DFT results

At the r2SCAN+rVV10 level, the reaction Si-C + HCl → Si-Cl + H-C of one molecule with one Si-C bond in hydrogenated amorphous silicon carbon nitride (SiCN:H) with 39 at.% H (model composition Si36N22C28H54) (at one 1.85 Å bond picked as typical, with the attacked Si bonded to 1 H, 1 N and 2 C, and the leaving C to 1 H and 3 Si at angles of 106°, 110° and 116° to the bond, at the transition state) (remark: the glass is a bond-switching model; the highest of 2 saddles) shows a distance between the attacked Si and the leaving C of 2.13 angstrom, a Si···Cl separation of the attacked centre and the guest molecule's Cl of 2.55 angstrom, a distance between the attacking molecule's chlorine and the transferring hydrogen of 2.48 angstrom and a separation between the departing carbon and the hydrogen being transferred of 1.15 angstrom.